gas-phase dissociative ionization e⁻ + SnH2(OMe)2 → SnH(OMe)2 + H⁺ + 2 e⁻ | r2SCAN-D4//ωB97X-D3(BJ) (remark: not checked against measurements) | thermochemical threshold energy at 0 K 16.49 eV
B(OH)2⁺ formation from gas-phase BH(OH)2 (e⁻ + BH(OH)2 → B(OH)2⁺ + H + 2e⁻) | B2GP-PLYP-D3(BJ)//ωB97X-D3(BJ) (remark: not checked against measurements) | thermochemical threshold energy at 0 K 11.19 eV
gas-phase ion-pair formation e⁻ + SiMe3(NEt2) → SiMe3⁻ + NEt2⁺ (rearranged) + e⁻ | ωB97M-V//ωB97X-D3(BJ) (remark: not checked against measurements) | thermochemical threshold energy at 0 K 8.28 eV
gas-phase dissociative ionization e⁻ + SiCl2(py) → SiCl2⁺ + pyridine + 2 e⁻, py: pyridine | B2GP-PLYP-D3(BJ)//ωB97X-D3(BJ) (remark: not checked against measurements) | thermochemical threshold energy at 0 K 10.58 eV
electron-induced cleavage of a free SnCl2(AsH3) molecule into neutral SnCl2, the AsH3⁺ fragment ion and 2 outgoing electrons | PBE0-D3(BJ)//ωB97X-D3(BJ) (remark: not checked against measurements) | thermochemical threshold energy at 0 K 10.09 eV
SnO⁺ formation from gas-phase SnOBr (e⁻ + SnOBr → SnO⁺ + Br + 2e⁻) | B2GP-PLYP-D3(BJ)//ωB97X-D3(BJ) (remark: not checked against measurements) | thermochemical threshold energy at 0 K 10.92 eV
gas-phase dissociative electron attachment e⁻ + RhCp(py) → Rh(py) + Cp⁻, py: pyridine | ωB97M-V//ωB97X-D3(BJ) (remark: not checked against measurements) | thermochemical threshold energy at 0 K 1.87 eV
the gas-phase dissociative ionization e⁻ + MoO2I → MoO2 + I⁺ + 2 e⁻ | r2SCAN-D4//ωB97X-D3(BJ) (remark: not checked against measurements; includes a large, rough spin-orbit shift) | thermochemical threshold energy at 0 K 13.65 eV
the gas-phase dissociative electron attachment e⁻ + BH2(OtBu) → BH(OtBu)⁻ + H | CCSD(T)//ωB97X-D3(BJ) (remark: not checked against measurements) | thermochemical threshold energy at 0 K 4.30 eV
the gas-phase ion-pair formation e⁻ + ZnEt(nBu) → Zn(nBu)⁺ + C2H5⁻ + e⁻ | r2SCAN-D4//ωB97X-D3(BJ) (remark: not checked against measurements) | thermochemical threshold energy at 0 K 9.84 eV
dissociative ionization of gaseous GaH(PH3) to GaH⁺ + PH3 + 2e⁻ by electron impact | r2SCAN-D4//ωB97X-D3(BJ) (remark: not checked against measurements) | thermochemical threshold energy at 0 K 8.66 eV
H⁺ fragment ion production via e⁻ + CHF3 → CF3 + H⁺ + 2e⁻ in the gas phase | B2GP-PLYP-D3(BJ)//ωB97X-D3(BJ) (remark: this method's mean absolute error is over its lab check's limit) | thermochemical threshold energy at 0 K 18.00 eV
gas-phase dissociative electron attachment e⁻ + BMe2(NH2) → BMe2⁻ + NH2 | CCSD(T)//ωB97X-D3(BJ) (remark: not checked against measurements) | thermochemical threshold energy at 0 K 5.64 eV
gas-phase dissociative ionization e⁻ + SiMe2(NH2)2 → SiMe(NH2)2⁺ + CH3 + 2 e⁻ | ωB97M-V//ωB97X-D3(BJ) (remark: not checked against measurements) | thermochemical threshold energy at 0 K 9.32 eV
the gas-phase dissociative ionization e⁻ + GeMe3I → GeMe3⁺ + I + 2 e⁻ | PBE0-D3(BJ)//ωB97X-D3(BJ) (remark: not checked against measurements) | thermochemical threshold energy at 0 K 9.47 eV
gas-phase dissociative ionization e⁻ + n-C3F7I → C2F5⁺ + CF2I + 2 e⁻, parent molecule: heptafluoro-1-iodopropane | PBE0-D3(BJ)//ωB97X-D3(BJ) | thermochemical threshold energy at 0 K 12.71 eV
dissociative ionization of gaseous TiF2(NH3) to TiF2⁺ + NH3 + 2e⁻ by electron impact | ωB97M-V//ωB97X-D3(BJ) (remark: not checked against measurements) | thermochemical threshold energy at 0 K 9.05 eV
gas-phase dissociative electron attachment e⁻ + SiMe3(tBu) → SiMe3⁻ + tBu | PBE0-D3(BJ)//ωB97X-D3(BJ) (remark: not checked against measurements) | thermochemical threshold energy at 0 K 2.56 eV
the gas-phase dissociative electron attachment e⁻ + AsBr → As + Br⁻ | CCSD(T)//ωB97X-D3(BJ) (remark: not checked against measurements) | thermochemical threshold energy at 0 K -0.81 eV
gas-phase dissociative ionization e⁻ + InMeBr → InBr⁺ + CH3 + 2 e⁻ | r2SCAN-D4//ωB97X-D3(BJ) (remark: not checked against measurements) | thermochemical threshold energy at 0 K 9.76 eV
gas-phase ion-pair formation e⁻ + Ta(NtBu)(NMe2)2 → Ta(NtBu)(NMe2)⁺ + NMe2⁻ + e⁻ | PBE0-D3(BJ)//ωB97X-D3(BJ) (remark: not checked against measurements) | thermochemical threshold energy at 0 K 9.40 eV
gas-phase ion-pair formation e⁻ + BMe2(NMe3) → BMe2⁻ + NMe3⁺ + e⁻ | ωB97M-V//ωB97X-D3(BJ) (remark: not checked against measurements) | thermochemical threshold energy at 0 K 8.67 eV
dissociative electron capture by gaseous SnF3(OH) to give SnF2(OH) + F⁻ | PBE0-D3(BJ)//ωB97X-D3(BJ) (remark: not checked against measurements) | thermochemical threshold energy at 0 K 1.23 eV
gas-phase ion-pair formation e⁻ + IrCp(C2H4)(CO) → Ir(C2H4)(CO)⁺ + Cp⁻ + e⁻ | PBE0-D3(BJ)//ωB97X-D3(BJ) (remark: not checked against measurements) | thermochemical threshold energy at 0 K 10.08 eV
gas-phase dissociative electron attachment e⁻ + V(OMe) → V⁻ + OCH3 | PBE0-D3(BJ)//ωB97X-D3(BJ) (remark: not checked against measurements) | thermochemical threshold energy at 0 K 3.33 eV
gas-phase dissociative ionization e⁻ + GeCl2(NCMe) → GeCl2 + MeCN⁺ + 2 e⁻, NCMe: acetonitrile | r2SCAN-D4//ωB97X-D3(BJ) (remark: not checked against measurements) | thermochemical threshold energy at 0 K 12.16 eV
the gas-phase ion-pair formation e⁻ + Ru(MeCp)(dmpd) → Ru(dmpd)⁺ + MeCp⁻ + e⁻, dmpd: 2,4-dimethylpentadienyl | PBE0-D3(BJ)//ωB97X-D3(BJ) (remark: not checked against measurements) | thermochemical threshold energy at 0 K 9.22 eV
gas-phase ion-pair formation e⁻ + EtNH2 → CH3CHNH2⁺ + H⁻ + e⁻, parent molecule: ethylamine | B2GP-PLYP-D3(BJ)//ωB97X-D3(BJ) (remark: not checked against measurements) | thermochemical threshold energy at 0 K 8.92 eV
Pt(CO)2⁻ formation through loss of neutral C2H4 in DEA to gaseous Pt(C2H4)(CO)2 | ωB97M-V//ωB97X-D3(BJ) (remark: not checked against measurements) | thermochemical threshold energy at 0 K 0.30 eV
dissociative attachment of a free electron to HfH2Cl2 (gas phase, products HfHCl2⁻ and H) | CCSD(T)//ωB97X-D3(BJ) (remark: not checked against measurements) | thermochemical threshold energy at 0 K 2.11 eV
gas-phase dissociative ionization e⁻ + SnMe3(NCO) → SnMe3⁺ + NCO + 2 e⁻ | PBE0-D3(BJ)//ωB97X-D3(BJ) (remark: not checked against measurements) | thermochemical threshold energy at 0 K 10.43 eV
the gas-phase dissociative electron attachment e⁻ + Sn(iPr)(NMe2)3 → Sn(NMe2)3 + iPr⁻ | r2SCAN-D4//ωB97X-D3(BJ) (remark: not checked against measurements) | thermochemical threshold energy at 0 K 2.24 eV